DFT results

orthorhombic Ce₂Mn₃FeGe₄ (space group C222) by DFT (PBEsol) -> net magnetic moment μ 0.7 Bohr magnetons per atom
orthorhombic WRu (space group Pmma) by DFT-LDA -> calculated bandgap energy 0.0 eV; vs experiment: WRu (phase not stated): band gap = 0 eV (a metal, no gap)
Y2IrNi (space group Amm2), (010) surface, 11.6 Å film by DFT (r2SCAN) -> electron work function 3.4 eV
FePtPdCu (space group I-4m2), neutral Pd vacancy, 32-atom cell by mBEEF -> density of states within about 0.4 eV of the Fermi energy 0.465 states/eV per atom, spin polarisation in the vicinity of the Fermi level -42.45 %, total spin magnetic moment of the cell 31.76 Bohr magnetons, largest local spin magnetic moment μ_spin 3.455 Bohr magnetons
cubic ScHfRuNi (space group F4̄3m), Au_Ru, 1 in 8 by hybrid DFT (HSE06) -> density of states within about 0.4 eV of the Fermi energy 0.537 states/eV per atom
δ′-NbN (space group P6₃/mmc), Cd_Nb, 1 in 18 by rev-vdW-DF2 (remark: doubtful: it includes the strain energy of another functional's geometry) -> energy of substitution 4.9 eV
trigonal Zr₃Cr₈Al (space group P3m1), Hf_Zr (next to 12 Cr and 4 Zr), 1 in 9 by optB88-vdW (remark: doubtful: it includes the strain energy of another functional's geometry) -> energy of substitution -0.2 eV
tetragonal CuHg₂GaS₄ (space group I4̄), In_Hg (site 1 of 2), 1 in 8 by PET-MAD-S 1.6 (machine-learned potential) -> energy of substitution -0.8 eV
orthorhombic Ru₃Co₂RhAl₆ (space group Cmmm) by AM05 -> calculated bandgap energy 0.0 eV
Pb2SSe (space group P4/nmm), (101) surface, 12.3 Å film by r2SCAN+SOC (remark: doubtful: this method may have relaxed the cell to another structure than the given one) -> electron affinity 3.7 eV
ReTe2, neutral Te vacancy (site 1 of 4) in a sheet, 36-atom cell by DFT-LDA (remark: doubtful) -> electron affinity 4.2 eV
orthorhombic ordered NbAs₀.₃₇₅P₀.₆₂₅ (space group Cmm2), P_As⁰ (site 1 of 2), 32-atom cell by DFT (PBEsol) -> density of states within about 0.4 eV of the Fermi energy 0.273 states/eV per atom
TlGeI3 (space group Pnma) by DFT (PBEsol) -> volume per atom 35 Å³/atom
Sn2Ge2SeTe3 (space group R3m), neutral Se-on-Sn antisite (3-fold site), 32-atom cell by DFT (r2SCAN) -> average outward breathing displacement of the defect's nearest neighbours 0.199 Å, maximum atomic displacement in the host lattice 0.362 Å
2H-CrS₂, Bi_Cr, 1 in 8 by rVV10 -> energy of substitution 5.8 eV
trigonal Pt₃Cu₂(101̄0) slab (space group P3̄m1), 7.0 Å film by BEEF-vdW (remark: doubtful: it includes the strain energy of another functional's geometry) -> surface energy σ 1.8 J m⁻²